First-principles data

* MnSe (space group P63/mmc), on the lattice of MnTe: DFT-PBE net magnetization 0.00 μB per atom
* fcc Ni, at 4.5 GPa: WC net magnetization 0.61 μB per atom [expt.: Ni (Fm-3m) at ambient pressure: saturation moment per atom = 0.606 μB (extrapolated to 0 K)]